formula, space group, case, method, result, measured
trigonal KSc2AsS2, "P-3m1, trigonal", -, DFT-r2SCAN, mass density 3.32 g/cm3; decomposition energy (negative if stable) 8 meV/atom, -
orthorhombic bismuth oxyfluoride, "Pnma, orthorhombic", -, r²SCAN+rVV10, mass density 9.49 g/cm3; decomposition energy (negative if stable) 14 meV/atom; crystal binding energy relative to isolated atoms 4.09 eV atom⁻¹, "BiOF (zavaritskite, P4/nmm): density 9.21 g/cm³ (from X-ray cell)"
tetragonal Sr5Cu6ThO12, "P4/mmm, tetragonal", -, r²SCAN+rVV10, mass density 6.13 g/cm3; decomposition energy (negative if stable) 58 meV/atom; crystal binding energy relative to isolated atoms 5.26 eV atom⁻¹, -
hexagonal Na2Ba2Pt, "P63/mmc, hexagonal", spin polarisation off, r²SCAN+rVV10, mass density 3.95 g/cm3; crystal binding energy relative to isolated atoms 2.84 eV atom⁻¹; D(E_F) 0.661 per eV per atom, -
cubic CaOSe, "P-43m, cubic", -, optB86b-vdW, mass density 3.70 g/cm3; decomposition energy (negative if stable) 381 meV/atom, -
orthorhombic Pd3Zn4, "Immm, orthorhombic", -, r²SCAN+rVV10, mass density 10.04 g/cm3; decomposition energy (negative if stable) 15 meV/atom; crystal binding energy relative to isolated atoms 3.39 eV atom⁻¹; D(E_F) 0.23 per eV per atom, -
PaPtIn, F-43m, -, DFT-r2SCAN, mass density 12.25 g/cm3; crystal binding energy relative to isolated atoms 5.59 eV atom⁻¹, -
tetragonal LiPb2Br5, "I4/mcm, tetragonal", -, r²SCAN+rVV10, mass density 5.22 g/cm3; decomposition energy (negative if stable) 77 meV/atom; crystal binding energy relative to isolated atoms 3.05 eV atom⁻¹, -
cubic ScTa3, "Fm-3m, cubic", -, DFT-r2SCAN, mass density 12.91 g/cm3; crystal binding energy relative to isolated atoms 6.75 eV atom⁻¹; D(E_F) 1.377 per eV per atom, -
Cs3Cd2I2Br5, I4/mmm, -, r²SCAN+rVV10, mass density 4.72 g/cm3; decomposition energy (negative if stable) 3 meV/atom; crystal binding energy relative to isolated atoms 2.78 eV atom⁻¹, -
tetragonal MgIrAl2, "P42/mnm, tetragonal", -, DFT-PBE, mass density 6.15 g/cm3; decomposition energy (negative if stable) 31 meV/atom; crystal binding energy relative to isolated atoms 4.49 eV atom⁻¹; D(E_F) 0.31 per eV per atom, -
ThCl2, P-3m1, -, rev-vdW-DF2, mass density 6.51 g/cm3; decomposition energy (negative if stable) 18 meV/atom; D(E_F) 0.46 per eV per atom, -